First-principles data

gas-phase reaction ScCl2I → ScCl2 + I by a collision-limit estimate on ωB97M-V//PBE0-D3(BJ) (remark: not checked against measurements; unsure, as CCSD(T) disagrees) -> maximum possible log10 k∞ at 200 °C, k∞ in s⁻¹ -20.1, maximum possible log10 k∞ at 300 °C, k∞ in s⁻¹ -13.8, maximum possible log10 k∞ at 400 °C, k∞ in s⁻¹ -9.3
gas-phase reaction Ru(iPr-fmd)2 → Ru(iPr-fmd) + iPr-fmd, iPr-fmd: N,N'-diisopropylformamidinato by a collision-limit estimate on r²SCAN-D4//PBE0-D3(BJ) (remark: not checked against measurements; a ground state's spin is unsure) -> maximum possible log10 k∞ at 200 °C, k∞ in s⁻¹ -24.7, maximum possible log10 k∞ at 300 °C, k∞ in s⁻¹ -16.6, maximum possible log10 k∞ at 400 °C, k∞ in s⁻¹ -10.8
the gas-phase reaction MgCl(OtBu) → MgCl + OtBu by a collision-limit estimate on r²SCAN-D4//PBE0-D3(BJ) (remark: not checked against measurements) -> maximum possible log10 k∞ at 200 °C, k∞ in s⁻¹ -22.8, maximum possible log10 k∞ at 300 °C, k∞ in s⁻¹ -15.6, maximum possible log10 k∞ at 400 °C, k∞ in s⁻¹ -10.5
the gas-phase reaction Sn(SiMe3)4 → Sn(SiMe3)3 + SiMe3 by a collision-limit estimate on PBE0-D3(BJ) (remark: not checked against measurements) -> maximum possible log10 k∞ at 200 °C, k∞ in s⁻¹ -9.5, maximum possible log10 k∞ at 300 °C, k∞ in s⁻¹ -4.2, maximum possible log10 k∞ at 400 °C, k∞ in s⁻¹ -0.4
the gas-phase reaction TiCl3(NEtMe) → TiCl2(NEtMe) + Cl by a collision-limit estimate on ωB97M-V//PBE0-D3(BJ) (remark: not checked against measurements) -> maximum possible log10 k∞ at 200 °C, k∞ in s⁻¹ -25.3, maximum possible log10 k∞ at 300 °C, k∞ in s⁻¹ -17.9, maximum possible log10 k∞ at 400 °C, k∞ in s⁻¹ -12.7
gas-phase reaction Pt(CO)3(PF3) → Pt(CO)3 + PF3 by a collision-limit estimate on ωB97M(2)//PBE0-D3(BJ) (remark: not checked against measurements) -> maximum possible log10 k∞ at 200 °C, k∞ in s⁻¹ 9.2, maximum possible log10 k∞ at 300 °C, k∞ in s⁻¹ 10.8, maximum possible log10 k∞ at 400 °C, k∞ in s⁻¹ 12.0
gas-phase reaction MoF5(NHtBu) → MoF5 + NHtBu by a collision-limit estimate on PBE0-D3(BJ) (remark: not checked against measurements) -> maximum possible log10 k∞ at 200 °C, k∞ in s⁻¹ -1.7, maximum possible log10 k∞ at 300 °C, k∞ in s⁻¹ 2.2, maximum possible log10 k∞ at 400 °C, k∞ in s⁻¹ 5.0
gas-phase reaction MnCp(CO)2(SMe2) → MnCp(CO)2 + Me2S by a collision-limit estimate on ωB97M(2)//PBE0-D3(BJ) (remark: not checked against measurements; far from the other functionals; a ground state's spin is unsure) -> maximum possible log10 k∞ at 200 °C, k∞ in s⁻¹ -6.2, maximum possible log10 k∞ at 300 °C, k∞ in s⁻¹ -1.6, maximum possible log10 k∞ at 400 °C, k∞ in s⁻¹ 1.6
the gas-phase reaction SrBr2 → SrBr + Br by a collision-limit estimate on ωB97M(2)//PBE0-D3(BJ) (remark: not checked against measurements) -> maximum possible log10 k∞ at 200 °C, k∞ in s⁻¹ -29.5, maximum possible log10 k∞ at 300 °C, k∞ in s⁻¹ -21.7, maximum possible log10 k∞ at 400 °C, k∞ in s⁻¹ -16.1
gas-phase reaction GaCl2(NHtBu) → GaCl2 + NHtBu by a collision-limit estimate on PBE0-D3(BJ) (remark: not checked against measurements) -> maximum possible log10 k∞ at 200 °C, k∞ in s⁻¹ -16.4, maximum possible log10 k∞ at 300 °C, k∞ in s⁻¹ -10.1, maximum possible log10 k∞ at 400 °C, k∞ in s⁻¹ -5.7
gas-phase reaction BiH2(tBu) → BiH2 + tBu by a collision-limit estimate on CCSD(T)//PBE0-D3(BJ) (remark: not checked against measurements) -> maximum possible log10 k∞ at 200 °C, k∞ in s⁻¹ -1.1, maximum possible log10 k∞ at 300 °C, k∞ in s⁻¹ 2.4, maximum possible log10 k∞ at 400 °C, k∞ in s⁻¹ 4.8
gas-phase reaction PtCpMe3 → PtMe3 + Cp by a collision-limit estimate on CCSD(T)//PBE0-D3(BJ) (remark: not checked against measurements) -> maximum possible log10 k∞ at 200 °C, k∞ in s⁻¹ -14.7, maximum possible log10 k∞ at 300 °C, k∞ in s⁻¹ -8.5, maximum possible log10 k∞ at 400 °C, k∞ in s⁻¹ -4.1
gas-phase reaction GePhCl3 → GeCl3 + Ph by a collision-limit estimate on ωB97M(2)//PBE0-D3(BJ) (remark: not checked against measurements) -> maximum possible log10 k∞ at 200 °C, k∞ in s⁻¹ -22.2, maximum possible log10 k∞ at 300 °C, k∞ in s⁻¹ -14.9, maximum possible log10 k∞ at 400 °C, k∞ in s⁻¹ -9.8
gas-phase reaction CoCl(CO)4 → Co(CO)4 + Cl by a collision-limit estimate on ωB97M-V//PBE0-D3(BJ) (remark: not checked against measurements; a ground state's spin is unsure) -> maximum possible log10 k∞ at 200 °C, k∞ in s⁻¹ -10.0, maximum possible log10 k∞ at 300 °C, k∞ in s⁻¹ -5.3, maximum possible log10 k∞ at 400 °C, k∞ in s⁻¹ -1.9
gas-phase reaction GeMe2(NMe2)2 → GeMe2(NMe2) + NMe2 by a collision-limit estimate on CCSD(T)//PBE0-D3(BJ) (remark: not checked against measurements) -> maximum possible log10 k∞ at 200 °C, k∞ in s⁻¹ -14.6, maximum possible log10 k∞ at 300 °C, k∞ in s⁻¹ -8.5, maximum possible log10 k∞ at 400 °C, k∞ in s⁻¹ -4.3
gas-phase reaction SbMeCl2 → SbCl2 + Me by a collision-limit estimate on PBE0-D3(BJ) (remark: not checked against measurements) -> maximum possible log10 k∞ at 200 °C, k∞ in s⁻¹ -8.9, maximum possible log10 k∞ at 300 °C, k∞ in s⁻¹ -4.2, maximum possible log10 k∞ at 400 °C, k∞ in s⁻¹ -0.9